F-capped Si(111) with F bonded 1:1 to the top-layer Si atoms by PBEsol ΔSCF on r2SCAN+rVV10 geometries (remark: an idealized termination) → core-level Si 2p3/2 binding energy (interior line, about 5 Å deep, from the vacuum level, calibrated to one measured line) 106.06 eV
dried amorphous SiO2, with strained, exposed Si and 1.4 free OH per nm², Si atom (bonded to 3 O and C, and to O of the surface) of intact adsorbed Si(nPr)(OMe)3, coverage 0.69 per nm² by HSE06 ΔSCF on r2SCAN+rVV10 geometries (remark: its lab check passed, but had no case like this; one small patch, and a learned potential made the glass; the surface is metastable, as it has a lower form) → core-level Si 2p3/2 binding energy (from the vacuum level of the adsorbate-free surface, calibrated to one measured line) 108.73 eV, core-level Si 2p3/2 binding-energy shift (relative to the substrate's own line) -0.12 eV